hydroxylated monoclinic ZrO<sub>2</sub>(-111) with 4.5 μ-OH per nm², after adsorbing 6.0 HF/nm², 1.33 nm² cell by r2SCAN+rVV10 (remark: a rebuilt layer, which a real surface needn't reach) -> number of broken back bonds in the cell 7
initially bare Al(111), after adsorbing 7.3 N per nm², 0.83 nm² cell by r2SCAN+rVV10 (remark: a rebuilt layer, which a real surface needn't reach) -> number of broken back bonds in the cell 9
4H-SiC(0001), with one H on each top Si atom, after adsorbing 6.1 H per nm², 0.98 nm² cell by r2SCAN+rVV10 (remark: a rebuilt layer, which a real surface needn't reach; on the hexagonally stacked one of this polytype's two terraces) -> number of broken back bonds in the cell 6
HF-treated TiO<sub>2</sub> anatase (101) (bare before treatment, 0.9 HF/nm² adsorbed), 1.16 nm² cell by r2SCAN+rVV10 -> number of broken back bonds in the cell 0.0
hydroxylated α-quartz SiO<sub>2</sub>(0001) (9.7 geminal silanols per nm²) with 0.7 OH per nm² exchanged for Cl, 1.44 nm² cell by r2SCAN+rVV10 -> number of broken back bonds in the cell 0.0
HCl-adsorbed a-HfO<sub>2</sub> (0.8 HCl/nm², initially bare surface), 1.20 nm² cell by r2SCAN+rVV10 (remark: one patch of a glass that a learned potential made) -> number of broken back bonds in the cell 0.0
hydroxyl-terminated cubic bixbyite In<sub>2</sub>O<sub>3</sub>(111) carrying 3.4 bridging OH groups per nm², after 1.1 OH groups per nm² were each replaced by one F, 1.78 nm² cell by r2SCAN+rVV10 -> number of broken back bonds in the cell 0.0
Si(111), with one Cl on each top Si atom, after replacing 0.9 Cl per nm² by F, 1.15 nm² cell by r2SCAN+rVV10 -> number of broken back bonds in the cell 0.0
surface formed by adsorbing HCl on bare AlN(10-10) at an areal density of 6.5 nm⁻², 0.93 nm² cell by r2SCAN+rVV10 -> number of broken back bonds in the cell 0.0
a rearranged form of amorphous Al2O3 with OH, after adsorbing 1.8 HCl per nm², 1.11 nm² cell by r2SCAN+rVV10 (remark: a rebuilt layer, which a real surface needn't reach; one patch of a glass that a learned potential made) -> number of broken back bonds in the cell 2
originally bare a-InGaZnO<sub>4</sub> slab with 1.7 S atoms/nm² substituted on O sites, 1.16 nm² cell by r2SCAN+rVV10 (remark: one patch of a glass that a learned potential made) -> number of broken back bonds in the cell 0.0
initially unpassivated molybdenum (100) surface with sulfur adsorbed to an areal density of 2.5 atoms/nm², 0.79 nm² cell by r2SCAN+rVV10 (remark: r2SCAN+rVV10's magnetism here may be an artefact) -> number of broken back bonds in the cell 0.0